First-principles data

crystal; theory; remark; result
non-crystalline Al-La-Y-Hf-O (cation ratio Al:La:Y:Hf = 41:30:21:8); r²SCAN+rVV10; a learned potential made the glass; "ρ 5.244 g/cc; Young's modulus (Y) 107 GPa; average cation coordination 5.71; average bond distance 2.205 Å; per-atom formation energy -3.57 eV/atom"
non-crystalline germanium-arsenic-selenium-sulfur (24 at.% Ge, 24 at.% As, 41.6 at.% Se and 10.4 at.% S); a learned potential; -; "ρ 4.047 g/cc; number of atoms per unit volume 34.04 atoms/nm³; MCN 2.727"
non-crystalline Ta-Hf-La-O (cation ratio Ta:Hf:La = 39:34:27); r²SCAN+rVV10; a learned potential made the glass; "ρ 8.002 g/cc; Young's modulus (Y) 107 GPa; average cation coordination 6.49; average bond distance 2.193 Å; per-atom formation energy -3.48 eV/atom"
amorphous Ni32Co28P22Al18; r2SCAN; a learned potential made the glass; "ρ 6.828 g/cc; average coordination number Z 11.6; average bond distance 2.502 Å; per-atom formation energy -0.365 eV/atom"
amorphous nickel-palladium-hafnium (62 at.% Ni, 31 at.% Pd and 7 at.% Hf); r2SCAN; a learned potential made the glass; "ρ 10.70 g/cc; average coordination number Z 12.2; average bond distance 2.605 Å"
non-crystalline Hf28.4Al9.5O44.8N17.4; r²SCAN+rVV10; a learned potential made the glass; "ρ 8.575 g/cc; Young's modulus (Y) 159 GPa; average cation coordination 5.69; average bond distance 2.069 Å; per-atom formation energy -3.01 eV/atom"
non-crystalline Al-Y-Si-O (cation ratio Al:Y:Si = 66:23:11); a learned potential; -; "ρ 3.465 g/cc; number of atoms per unit volume 80.50 atoms/nm³; mean coordination of the cations 4.844"
non-crystalline germanium-tellurium-sulfur (8 at.% Ge, 9 at.% Te and 83 at.% S); r²SCAN+rVV10; a learned potential made the glass; "ρ 2.636 g/cc; Young's modulus (Y) 12.6 GPa; average coordination number Z 2.18; average bond distance 2.188 Å; per-atom formation energy 0.0207 eV/atom"
non-crystalline Zn-Sn-Ga-O (cation ratio Zn:Sn:Ga = 74:20:6); r²SCAN+rVV10; a learned potential made the glass; "ρ 5.835 g/cc; Young's modulus (Y) 99.1 GPa; average cation coordination 4.54; average bond distance 1.999 Å; per-atom formation energy -1.63 eV/atom"
non-crystalline indium-selenium (5 at.% In and 95 at.% Se); r²SCAN+rVV10; a learned potential made the glass; "ρ 4.350 g/cc; Young's modulus (Y) 12.7 GPa; average coordination number Z 2.17; average bond distance 2.417 Å; per-atom formation energy 0.0223 eV/atom"
non-crystalline gallium-arsenic-sulfur (9 at.% Ga, 46 at.% As and 45 at.% S); a learned potential; -; "ρ 3.542 g/cc; number of atoms per unit volume 38.66 atoms/nm³; MCN 2.676"
amorphous tungsten-molybdenum-boron (67 at.% W, 22 at.% Mo and 11 at.% B); r2SCAN; a learned potential made the glass; "ρ 15.84 g/cc; average coordination number Z 12.5; average bond distance 2.806 Å; per-atom formation energy 0.298 eV/atom"
amorphous In52Sn26Si13Al9 oxide; r²SCAN+rVV10; a learned potential made the glass; "ρ 5.936 g/cc; Young's modulus (Y) 111 GPa; average cation coordination 5.40; average bond distance 2.053 Å; per-atom formation energy -2.07 eV/atom"
non-crystalline Ba-doped SiO2 (12 cation % Ba); r²SCAN+rVV10; a learned potential made the glass; "ρ 2.678 g/cc; Young's modulus (Y) 55.8 GPa; average cation coordination 4.35; average bond distance 1.858 Å; per-atom formation energy -3.01 eV/atom"
non-crystalline La-Ti-Hf-Lu-O (cation ratio La:Ti:Hf:Lu = 47:30:15:8); r²SCAN+rVV10; a learned potential made the glass; "ρ 6.341 g/cc; Young's modulus (Y) 106 GPa; average cation coordination 6.54; average bond distance 2.287 Å; per-atom formation energy -3.66 eV/atom"
non-crystalline In-Ge-W-O (cation ratio In:Ge:W = 56:29:15); r²SCAN+rVV10; a learned potential made the glass; "ρ 6.295 g/cc; Young's modulus (Y) 90.6 GPa; average cation coordination 5.36; average bond distance 2.028 Å; per-atom formation energy -1.88 eV/atom"